Computed values

compound; symmetry; case; method; remark; result; expt.
ordered Ge0.25Si0.75O2; Immm; strained +3% in shear between [010] and [001]; r2SCAN; -; electron effective mass 0.40 m_0; -
LuIn3; Pm-3m; -; PBEsol; -; wavenumber of the lowest-lying optical phonon at the Brillouin zone centre (negative if imaginary) 90.10 cm-1; -
InGa2P3; I-4m2; +4.5% shear strain between [100] and [001]; PBEsol; -; calculated lowest direct bandgap 1.013 eV; -
PbMgSSe; P4/mmm; -; PET-OMat-S (machine-learned potential); -; "GH 31.79 GPa; Young's modulus E in the Hill approximation 79.66 GPa; elastic stiffness c11 98.53 GPa; elastic stiffness c12 51.64 GPa; elastic stiffness c13 16.49 GPa; elastic stiffness c33 118.2 GPa"; -
hcp Co; P63/mmc; +2% uniaxial strain along [0001]; EAM (force field); -; "E(ε) − E(0) 3.833 meV atom⁻¹; uniaxial stress (tension positive) 5.379 GPa"; -
Ba2TiPbO6; P4/mmm; -; SevenNet-0 (machine-learned potential); without LO-TO splitting; highest Γ-point phonon frequency 636 cm-1; -
In5ScN6; Pmm2; lattice parameters set to In5AlN6 values; PBE; -; calculated lowest direct bandgap 0.315 eV; -
Zn2SeTe; R3m; -; B3LYP; -; calculated band gap 1.72 eV; ZnSe0.5Te0.5 (alloy, F-43m): band gap = 2.12 eV
ordered MnS0.5Te0.5; P-6m2; -; r2SCAN+rVV10; -; net magnetization 0.00 μB per atom; -
AgBS2; R3m; -; PET-OMAD-S (machine-learned potential); without LO-TO splitting; highest Γ-point phonon frequency 872 cm-1; -
ordered InAs0.5Sb0.5; P-4m2; 1.5 GPa; SevenNet-l3i5 (machine-learned potential); without LO-TO splitting; highest Γ-point phonon frequency 192 cm-1; -
Ga2AlAs3; Imm2; (001) plane strained biaxially by -1%; LDA; -; wavenumber of the lowest-lying optical phonon at the Brillouin zone centre (negative if imaginary) 74.82 cm-1; -